Simulation summary

When a neutral Se vacancy in MoNbS2Se2 (space group P-6m2) (24-atom cell, from the pure elements) is calculated with PBE+D3(BJ), the ΔEf is 2.40 eV. When a P-on-S substitution in a sheet of tungsten(IV) sulfide (under -2% of biaxial strain in its plane, 1 in 24) is calculated with PET-MAD-S 1.6+D3(BJ) (machine-learned potential), the substitution energy is 1.47 eV. We ran SCAN on a neutral In self-interstitial in In3P2Sb (space group P2) (24-atom cell) and found that its calculated E_gap (HOMO-LUMO) is 0.000 eV. We ran DFT-LDA on In4AlP3As2 (space group R3m) and found that its reciprocal of the direction-averaged inverse hole effective mass is 0.095 mₑ, its Hill shear modulus is 33.28 GPa, its Hill-averaged Young's modulus is 86.01 GPa, its second-order elastic constant C11 is 119.7 GPa and its second-order elastic constant C12 is 46.48 GPa. We ran revPBE on Ni2Al5 (space group R-3m) (remark: doubtful: it includes the strain energy of another functional's geometry) and found that its E_form is -0.25 eV per atom. When TiWCP(11-20) (space group R3m) (9.4 Å film) is calculated with PET-OMat-S (machine-learned potential), the specific surface energy is 1.92 J/m2. We ran DFT-LDA on the (1 0 0) surface of NiSn intermetallic (space group Pnma) (8.8 Å film) (remark: doubtful: it includes the strain energy of another functional's geometry) and found that its specific surface energy is 1.48 J/m2. When a Sb-on-Se substitution in PbCdSeTe (space group R3m) (1 in 7) is calculated with r2SCAN+rVV10 (remark: doubtful: it includes the strain energy of another functional's geometry), the substitution energy is 1.64 eV. We ran DFT (PBE) on a sheet of WMoSe4 and found that its E_vac − E_CBM is 3.62 eV. We ran DFT (PBE) on the (11-20) surface of InAl2As3 (space group P3m1) (8.2 Å film) and found that its ionization potential (IP) is 5.21 eV. We ran r2SCAN meta-GGA on lithium fluoride and found that its calculated width of the largest electronic gap close to EF is 10.32 eV and its calculated E_gap (HOMO-LUMO) is 10.32 eV. Measurements on it find a band gap of 13.7 eV (single crystal, optical absorption). We ran r2SCAN meta-GGA on the (0 0 1) surface of Ir2Co3 intermetallic (space group Immm) (19.4 Å film) and found that its calculated energy band gap is 0.00 eV. We ran HSE06@PBE on GeSi5(11-20) (space group P3m1) (3.9 Å film, hydrogen-capped) and found that its calculated lowest direct band-gap energy E_dir is 2.846 eV. When a neutral Ti vacancy in C49 titanium disilicide (space group Cmcm) (30-atom cell) is calculated with r2SCAN meta-GGA, the average DOS within approximately ±0.4 eV of the Fermi level is 0.263 states/eV per atom. When a neutral Cu-on-Si antisite in thorium copper silicide ThCu2Si2 (space group I4/mmm) (25-atom cell, from the pure elements) is calculated with r2SCAN meta-GGA, the ΔEf is 0.70 eV. When a neutral Si-on-Fe antisite in B20 iron monosilicide (32-atom cell) is calculated with DFT (PBE), the mean radial shift ⟨Δr⟩ of the defect's first neighbours (negative if inward) is 0.022 Å and the largest host-atom relaxation distance is 0.163 Å. When Mg4SnGeSi2O12 (space group P1) is calculated with DFT (PBEsol), the crystal density is 3.740 g/cm^3, the average nearest-neighbor distance is 1.774 Å, the unit-cell edge length a is 5.459 Å, the unit-cell edge length b is 6.856 Å, the unit-cell parameter c is 6.951 Å and the mean interatomic distance between germanium and its 4 nearest neighbouring atoms is 1.756 Å. When ZnHgTe2 (space group Cm) is calculated with MACE-MPA-0 (machine-learned potential), the atomic volume is 33.1 A^3/atom. When anhydrous calcium sulfate(1 1 0) (space group F-43m) (6.0 Å film) is calculated with DFT (PBE) (remark: doubtful: it includes the strain energy of another functional's geometry), the specific surface energy is 0.18 J/m2. We ran DFT (PBE) on L10 NiPt(1 1 0) (space group P4/mmm) (3.8 Å film) and found that its specific surface energy is 2.03 J/m2. We ran DFT (PBE) on the (11-20) surface of NiCu3 (space group R-3m) (7.5 Å film) and found that its magnetic moment per atom is 0.09 μB/atom. When the gallium scandium oxide GaSc3O6 (space group R3) is calculated with DFT (PBE), the atomic volume is 11.5 A^3/atom. When an As-on-S substitution in Cd2SSe (space group R3m) (under +0.5% of biaxial strain in the (0001) plane ({111} on the underlying cubic axes), 1 in 7) is calculated with DFT (PBEsol), the unit-cell edge length a is 4.233 Å, the unit-cell parameter c is 20.60 Å, the mean dopant–neighbour distance over the 4 closest atoms is 2.583 Å and the ΔV_atom/V_atom is 0.101 %. When Nb2CN (space group Imm2) is calculated with DFT (PBEsol), the E_form is -0.97 eV per atom.